SiH3SiHSiH3* → SiH3SiH* + SiH3* reaction on silicon-terminated MnP-type RhSi(011) (axes b < a < c) / harmonic transition-state theory on r2SCAN+rVV10//rev-vdW-DF2 (remark: the same calculation in rev-vdW-DF2 missed its lab check on barriers) / log10 of the reverse reaction rate per site in s⁻¹ at unit coverages and 300 °C 2.6